First-principles data

## AgCN (silver cyanide) [R3m, #160], under biaxial strain of -0.5% in the (11-20) plane
HSE06+D3 results
(11-20) out-of-plane strain: 0.706 %

## MoP [P-6m2], -2% biaxial strain in the (11-20) plane
DFT (r2SCAN) results
(11-20) out-of-plane strain: 1.679 %

## V2MnBaK2O8 [P-3m1, #164], under biaxial strain of -1% in the (11-20) plane
DFT (r2SCAN) results
(11-20) out-of-plane strain: 0.707 %

## V2AlC MAX phase [P63/mmc], -1.6% biaxial strain in the (11-20) plane
DFT (r2SCAN) results
(11-20) out-of-plane strain: 1.020 %

## 2H-BaNiO3 [P63/mmc], -2% biaxial strain in the (11-20) plane
hybrid DFT (HSE06) results
(11-20) out-of-plane strain: 1.278 %

## intermetallic MgAu2Ga [P63/mmc, #194], under biaxial strain of +1% in the (11-20) plane
DFT (r2SCAN) results
(11-20) out-of-plane strain: -0.986 %

## molybdenum aluminum nitride Mo2AlN [P63/mmc, #194], under biaxial strain of +1% in the (11-20) plane
DFT (r2SCAN) results
(11-20) out-of-plane strain: -1.075 %

## lanthanum titanium aluminum oxide La3TiAl2O9 [P-3m1, #164], under biaxial strain of -3% in the (11-20) plane
DFT (r2SCAN) results
(11-20) out-of-plane strain: 2.562 %

## yttrium nickel germanide Y2NiGe3 [P6/mmm, #191], under biaxial strain of +3% in the (11-20) plane
DFT (r2SCAN) results
(11-20) out-of-plane strain: -1.473 %

## Zr3Hf3GeSi2 [P-62m, #189], under biaxial strain of +1.5% in the (11-20) plane
DFT (r2SCAN) results
(11-20) out-of-plane strain: -1.111 %

## Mg7S2Se2Te3 [R3m], -1.5% biaxial strain in the (11-20) plane
hybrid DFT (HSE06) results
(11-20) out-of-plane strain: 1.397 %

## hafnium cadmium carbide Hf3CdC2 [P63/mmc, #194], under biaxial strain of +2.4% in the (11-20) plane
DFT (r2SCAN) results
(11-20) out-of-plane strain: -1.033 %

## cadmium zinc oxide CdZn7O8 [P3m1, #156], under biaxial strain of +1% in the (11-20) plane
hybrid DFT (HSE06) results
(11-20) out-of-plane strain: -1.071 %

## indium aluminum arsenide InAlAs2 [P3m1, #156], under biaxial strain of -1% in the (11-20) plane
hybrid DFT (HSE06) results
(11-20) out-of-plane strain: 0.706 %

## indium gallium aluminum nitride InGa3Al2N6 [R3, #146], under biaxial strain of -1% in the (11-20) plane
DFT (r2SCAN) results
(11-20) out-of-plane strain: 0.669 %

## SiC [P3m1], +2% biaxial strain in the (11-20) plane
DFT (PBEsol) results
(11-20) out-of-plane strain: -0.579 %